formula	space group	system	theory	result
hexagonal ZrAgCu	#187	Hf_Zr center, 1 in 12	HSE06	density of states within about 0.4 eV of the Fermi level 0.550 states/eV per atom
trigonal FeCoAl	#156	Al_Co^× center (14-fold site), 36-atom cell	HSE06	density of states within about 0.4 eV of the Fermi level 0.249 states/eV per atom; spin polarisation near the Fermi level -1.81 %; net spin moment of the cell 45.18 μB; largest spin moment on one atom 3.124 μB
6H-BaFeO3	-	V_Ba^× center (site 2 of 2), 30-atom cell	r²SCAN+rVV10	density of states within about 0.4 eV of the Fermi level 0.097 states/eV per atom; spin polarisation near the Fermi level -85.10 %; net spin moment of the cell 22 μB; largest spin moment on one atom 3.829 μB
monoclinic Sc4GeAsTe2	#10	V_Ge^× center, 32-atom cell	WC	density of states within about 0.4 eV of the Fermi level 0.449 states/eV per atom
monoclinic Ir3PtNi4Si8	#6	V_Ni^× center (site 2 of 4), 32-atom cell	r²SCAN	density of states within about 0.4 eV of the Fermi level 0.248 states/eV per atom
trigonal Nb10Ge7	#162	H_i^× center, 34-atom cell	PBEsol	density of states within about 0.4 eV of the Fermi level 0.507 states/eV per atom
Ni2GaGeO6	R3	neutral Ga vacancy, 40-atom cell	OFR2	density of states within about 0.4 eV of the Fermi level 0.170 states/eV per atom; spin polarisation near the Fermi level 63.09 %; net spin moment of the cell 9 μB; largest spin moment on one atom 1.350 μB
Ni4Pd2InSn	Amm2	-	OFR2	density of states within about 0.4 eV of the Fermi level 1.033 states/eV per atom
tetragonal Sc4AsTe4	#87	-	r²SCAN	density of states within about 0.4 eV of the Fermi level 0.418 states/eV per atom; shear modulus (Hill average) 35.31 GPa; Young's modulus (Hill average) 86.44 GPa; elastic constant C11 107.9 GPa; elastic constant C12 19.30 GPa; elastic constant C13 21.80 GPa
r-TiAl2	-	-	LDA	density of states within about 0.4 eV of the Fermi level 0.431 states/eV per atom
tetragonal BaPdSnSi2	#107	Ni_Pd center, 1 in 5	HSE06	density of states within about 0.4 eV of the Fermi level 0.293 states/eV per atom
Sc3PdGe3	C2/m	-	HSE06	density of states within about 0.4 eV of the Fermi level 0.330 states/eV per atom